Calculated properties

1. AuLi₃ (Pm3̄m, No. 221): MACE-MPA-0 (machine-learned potential) heat of formation -0.4 eV/atom
2. Ta2PdRh3Al2 (I4mm): DFT-PBEsol heat of formation -0.8 eV/atom
3. ZrV₂NbN₄ (P4/mmm, No. 123): DFT-PBEsol (remark: not the ground state) heat of formation -1.3 eV/atom
4. SiC3O8 (C2): TM heat of formation -1.3 eV/atom
5. ZnSc₂SeS₃ (Cm, No. 8): SevenNet-0 (machine-learned potential) heat of formation -1.3 eV/atom
6. Ag₂CdS₄ (I4₁/a, No. 88): DFT (LDA) heat of formation -0.2 eV/atom
7. NbCuAg (P6₃/mmc, No. 194): DFT-HSE06 heat of formation 0.2 eV/atom
8. SrO₂ (Immm, No. 71): DFT (LDA) heat of formation -2.3 eV/atom [observed: SrO2 (I4/mmm): formation enthalpy = -633.4 kJ/mol (298 K)]
9. SrMg2PtPb (I4mm): MACE-MPA-0 (machine-learned potential) (remark: doubtful: it relaxed to a cell whose proportions differ from the given one's by over 8%) heat of formation -0.6 eV/atom
10. Hf₂SnPtS₈ (C2/m, No. 12): DFT-HSE06 heat of formation -1.0 eV/atom
11. HfRuVN₃ (Imm2, No. 44): PET-OMat-S (machine-learned potential) heat of formation -0.8 eV/atom
12. Hf₃Al₄B₂ (R32, No. 155): LAK heat of formation -0.2 eV/atom